First-principles data

AsBC2 in Pmm2, #25, (100)-plane biaxial strain: +2%, cell clamped out of plane | PET-MAD-S 1.6 (machine-learned potential) | lowest optical phonon frequency at Γ (imaginary shown as negative) 356.5 1/cm